Simulation summary

gaseous ZrF4(NCMe), NCMe: acetonitrile
functional: PBE0-D3(BJ)
Zr-F bond length (central atom to ligand): 1.910 angstrom
Zr-N bond length (central atom to ligand): 2.448 angstrom
intrinsic atomic orbital charge on the central Zr: 1.91 e
Bader charge of the central Zr atom: 2.80 e